Calculated properties

Formula & Symmetry & System & Method & Remark & Surface energy σ [J/m^2] \\
\hline
(111) monoclinic RbAg$_{3}$Te$_{2}$ surface & C2/m & - & r²SCAN & - & 0.24 \\
(100) cubic ZrRh$_{3}$B surface & Pm$\bar{3}$m & - & r²SCAN+rVV10 & - & 2.52 \\
(001) monoclinic CuPd$_{5}$Se$_{8}$ surface & C2/m & - & r²SCAN & - & 0.39 \\
(11$\bar{2}$0) hexagonal Gd$_{2}$Zn$_{6}$Ge$_{3}$ surface & P$\bar{6}$2m & - & r²SCAN & - & 1.12 \\
LaAl12 & I4/mmm & (100) surface & r²SCAN & - & 0.94 \\
(011) triclinic Hg$_{3}$Cd$_{8}$CrTe$_{12}$ surface & P1 & - & r²SCAN+rVV10 & - & 0.43 \\
orthorhombic Mg$_{2}$AlO$_{2}$(BO$_{3}$) & Pbam & (201) slab & r²SCAN & may be polar & 1.34 \\
(010) monoclinic Ag$_{16}$Cd$_{7}$SnSi$_{8}$S$_{32}$ surface & Cm & - & r²SCAN & perhaps lowered by a distortion & 0.44 \\
CaGeO3 perovskite & Pnma & (210) surface & r²SCAN & - & 1.28 \\
Co2 Si2 Sm1 (116) surface & I4/mmm, No. 139 & spin-unpolarized & r²SCAN & - & 1.93 \\
V3AsTe3 & P63/m & (12-30) surface & r²SCAN & may be polar & 0.67 \\
Ca3Pt2Si2 & Pbcm & (111) surface & r²SCAN & - & 0.98 \\
BaSi2 & P6/mmm & (11-22) surface & r²SCAN & - & 0.45 \\
(10$\bar{1}$7) rhombohedral antimony triazide surface & R$\bar{3}$ & - & r²SCAN+rVV10 & - & 0.17 \\
(10$\bar{1}$0) MAX-phase V$_{2}$GeC surface & - & - & r²SCAN & - & 1.86 \\
(110) monoclinic YCu$_{2}$O$_{4}$ surface & C2/c & - & r²SCAN & may be polar & 1.54 \\